Calculated properties

When Ca3CrN3(001) (Cmcm) (5.0 Å thick film) is calculated with LDA, the magnetic moment is 0.14 μB/atom. We ran HSE06 on the (100) surface of K4OBr2 (I4/mmm) (5.1 Å film) and found that its electron affinity χ is 1.24 eV. When FeCo3Pd2(11-20) (P3m1) (3.9 Å thick film) is calculated with r2SCAN, the vacuum work function is 4.58 eV. We ran r2SCAN on Ta8VCrC8 (P4/m) and found that its electronic density of states near the Fermi level (within about 0.4 eV) is 0.332 states/eV per atom, its spin polarisation near the Fermi level is -8.81 % and its highest spin magnetic moment among all atomic sites is 2.707 μ_B.